Calculations on the reaction Si-O + HF → Si-F + H-O of one molecule with one Si-O bond in low-density non-crystalline SiO2 (at one 1.63 Å bond picked for a low product, with the attacked Si bonded to 4 O, and the leaving O to 2 Si at an angle of 160° to the bond, in the product) with r2SCAN+rVV10 (remark: the glass is a bond-switching model) yield a Bader charge of the attacked Si of 3.27 e, a Bader charge of the leaving O of -1.48 e, a Bader charge of the molecule's F of -0.84 e and a Bader charge of the transferred H of 0.67 e.
Calculations on the reaction Si-H + H2S → Si-SH + H2 of one molecule with one Si-H bond in amorphous Si36N22C28H54 (SiCN:H, [H] = 39 at.%) (at one 1.49 Å bond picked for a low transition state, with the attacked Si bonded to 1 H, 2 N and 1 C, and the leaving H to 1 Si, before the molecule comes) with r2SCAN+rVV10 (remark: the glass is a bond-switching model) yield a Bader charge of the attacked Si of 2.89 e and a Bader charge of the leaving H of -0.69 e.
With r2SCAN+rVV10, we obtain for the reaction Si-O + H2 → Si-H + H-O of one molecule with one Si-O bond in Si2N2O with an amorphous structure (at one 1.65 Å bond picked as typical, with the attacked Si bonded to 1 O and 3 N, and the leaving O to 2 Si at an angle of 115° to the bond, with the molecule beside it, before it reacts) (remark: a learned potential made the glass) a Bader charge of the attacked Si of 3.13 e, a Bader charge of the leaving O of -1.65 e, a Bader charge of the molecule's attacking H of 0.01 e and a Bader charge of the transferred H of -0.02 e.
With r2SCAN+rVV10, we obtain for the reaction Si-H + HF → Si-F + H2 of one molecule with one Si-H bond in a-SiN:H with 20 at.% H (Si44N62H26 model) (at one 1.49 Å bond picked for a low product, with the attacked Si bonded to 1 H and 3 N, and the leaving H to 1 Si, in the product) (remark: the glass is a bond-switching model) a Bader charge of the attacked Si of 3.15 e and a Bader charge of the molecule's F of -0.88 e.
Calculations on the reaction Si-O + H2 → Si-H + H-O of one molecule with one Si-O bond in Si36O75H6 model of amorphous SiO2 with a 1:6 OH-to-Si ratio (at one 1.61 Å bond picked as typical, with the attacked Si bonded to 4 O, and the leaving O to 2 Si at an angle of 134° to the bond, with the molecule beside it, before it reacts) with r2SCAN+rVV10 (remark: the glass is a bond-switching model) yield a Bader charge of the attacked Si of 3.27 e, a Bader charge of the leaving O of -1.63 e, a Bader charge of the molecule's attacking H of 0.03 e and a Bader charge of the transferred H of -0.02 e.
Calculations on the reaction Si-O + HF → Si-F + H-O of one molecule with one Si-O bond in SiOCN (amorphous, 11 at% H, model formula Si40O40N18C10H14) (at one 1.63 Å bond picked as typical, with the attacked Si bonded to 2 O, 1 N and 1 C, and the leaving O to 2 Si at an angle of 126° to the bond, before the molecule comes) with r2SCAN+rVV10 (remark: the glass is a bond-switching model) yield a Bader charge of the attacked Si of 3.05 e and a Bader charge of the leaving O of -1.64 e.
With r2SCAN+rVV10, we obtain for the reaction Si-H + H2O → Si-OH + H2 of one molecule with one Si-H bond in hydrogenated amorphous silicon-carbon alloy (a-SiC:H) with 42 at.% H (model composition Si40C44H60) (at one 1.48 Å bond picked as typical, with the attacked Si bonded to H at 1.48, C at 1.87, C at 1.89 and C at 1.90 Å, and the leaving H to 1 Si, in the product) (remark: the glass is a bond-switching model) a Bader charge of the attacked Si of 2.88 e and a Bader charge of the molecule's O of -1.46 e.
Calculations on the reaction Si-O + HF → Si-F + H-O of one molecule with one Si-O bond in phosphosilicate glass with one P to eight Si (modelled as Si32P4O74) (at one 1.62 Å bond picked for a low transition state, with the attacked Si bonded to 4 O, and the leaving O to 2 Si at an angle of 132° to the bond, in the product) with r2SCAN+rVV10 (remark: the glass is a bond-switching model) yield a Bader charge of the attacked Si of 3.28 e, a Bader charge of the leaving O of -1.45 e, a Bader charge of the molecule's F of -0.85 e and a Bader charge of the transferred H of 0.66 e.
Calculations on the reaction Si-CH3 + NH3 → Si-NH2 + CH4 of one molecule with one Si-CH3 bond in organosilicate glass (SiCOH) with two methyl groups to three Si (modelled as Si27C18O45H54) (at one 1.84 Å bond picked as typical, with the attacked Si bonded to 3 O and 1 C, and the leaving C to 3 H and 1 Si at angles of 109°, 110° and 113° to the bond, with the molecule beside it, before it reacts) with r2SCAN+rVV10 (remark: the glass is a bond-switching model) yield a Bader charge of the attacked Si of 3.15 e, a Bader charge of the leaving C of -0.83 e, a Bader charge of the molecule's N of -1.18 e and a Bader charge of the transferred H of 0.39 e.
Calculations on the reaction Si-O + H2O → Si-OH + H-O of one molecule with one Si-O bond in Al2SiO5 with an amorphous structure (at one 1.57 Å bond picked for a low transition state, with the attacked Si bonded to 4 O, and the leaving O to 1 Si and 1 Al at an angle of 147° to the bond, at the transition state) with r2SCAN+rVV10 (remark: a learned potential made the glass; other bonds change too; the attacked bond doesn't fully break) yield a Bader charge of the attacked Si of 3.23 e, a Bader charge of the leaving O of -1.53 e, a Bader charge of the molecule's O of -1.42 e and a Bader charge of the transferred H of 0.68 e.
With r2SCAN+rVV10, we obtain for the reaction Si-O + HCl → Si-Cl + H-O of one molecule with one Si-O bond in amorphous silicon oxycarbide with 9% C and no H (modelled as Si42C10O64) (at one 1.65 Å bond picked for a low transition state, with the attacked Si bonded to 3 O and 1 C, and the leaving O to 2 Si at an angle of 92° to the bond, with the molecule beside it, before it reacts) (remark: the glass is a bond-switching model) a Bader charge of the attacked Si of 3.13 e, a Bader charge of the leaving O of -1.59 e, a Bader charge of the molecule's Cl of -0.43 e and a Bader charge of the transferred H of 0.40 e.
With r2SCAN+rVV10, we obtain for the reaction Si-CH3 + HF → Si-F + CH4 of one molecule with one Si-CH3 bond in amorphous carbon-doped silicon oxide (SiCOH) with a methyl/Si molar ratio of unity (represented by Si22C22O33H66) (at one 1.85 Å bond picked for a low product, with the attacked Si bonded to 3 O and 1 C, and the leaving C to 3 H and 1 Si at angles of 110°, 110° and 113° to the bond, in the product) (remark: the glass is a bond-switching model) a Bader charge of the attacked Si of 3.27 e and a Bader charge of the molecule's F of -0.86 e.
Calculations on the reaction Si-F + HBr → Si-Br + HF of one molecule with one Si-F bond in amorphous silicon oxyfluoride (SiOF) whose F atomic fraction is 7% (represented by Si36F8O68) (at one 1.58 Å bond picked as typical, with the attacked Si bonded to F at 1.58, O at 1.60, O at 1.62 and O at 1.62 Å, and the leaving F to 1 Si, at the transition state) with r2SCAN+rVV10 (remark: the glass is a bond-switching model) yield a Bader charge of the attacked Si of 3.17 e, a Bader charge of the leaving F of -0.79 e, a Bader charge of the molecule's Br of -0.52 e and a Bader charge of the transferred H of 0.57 e.
With r2SCAN+rVV10, we obtain for the reaction Si-Si + NH3 → Si-NH2 + H-Si of one molecule with one Si-Si bond in Si44O66 model of amorphous SiOₓ with x = 1.5 (at one 2.29 Å bond picked as typical, with the attacked Si bonded to 2 O and 2 Si, and the leaving Si to 1 O and 3 Si at angles of 101°, 104° and 110° to the bond, in the product) (remark: the glass is a bond-switching model) a Bader charge of the attacked Si of 2.20 e, a Bader charge of the leaving Si of 1.86 e, a Bader charge of the molecule's N of -1.62 e and a Bader charge of the transferred H of -0.66 e.
With r2SCAN+rVV10, we obtain for the reaction Si-O + H2 → Si-H + H-O of one molecule with one Si-O bond in Si32C16O48H32 supercell representing OSG (SiCOH) with one CH2 bridge per three oxygen bridges (at one 1.63 Å bond picked for a low transition state, with the attacked Si bonded to 3 O and 1 C, and the leaving O to 2 Si at an angle of 138° to the bond, before the molecule comes) (remark: the glass is a bond-switching model) a Bader charge of the attacked Si of 3.14 e and a Bader charge of the leaving O of -1.64 e.
Calculations on the reaction Si-N + HF → Si-F + H-N of one molecule with one Si-N bond in Hf2Si2O5N2 with an amorphous structure (at one 1.71 Å bond picked for a low transition state, with the attacked Si bonded to 1 O and 3 N, and the leaving N to 1 Si and 2 Hf at angles of 122° and 130° to the bond, in the product) with r2SCAN+rVV10 (remark: a learned potential made the glass; the molecule splits at another bond first; the attacked bond doesn't fully break) yield a Bader charge of the attacked Si of 3.20 e, a Bader charge of the leaving N of -1.68 e, a Bader charge of the molecule's F of -0.87 e and a Bader charge of the transferred H of 0.40 e.
With r2SCAN+rVV10, we obtain for the reaction Si-C + HF → Si-F + H-C of one molecule with one Si-C bond in SiBCN (amorphous, 8 at% H, model formula Si28B24N54C8H10) (at one 1.82 Å bond picked for a low transition state, with the attacked Si bonded to 3 N and 1 C, and the leaving C to 1 B and 2 Si at angles of 106° and 133° to the bond, with the molecule beside it, before it reacts) (remark: the glass is a bond-switching model; other bonds change too) a Bader charge of the attacked Si of 3.04 e, a Bader charge of the leaving C of -2.57 e, a Bader charge of the molecule's F of -0.80 e and a Bader charge of the transferred H of 0.68 e.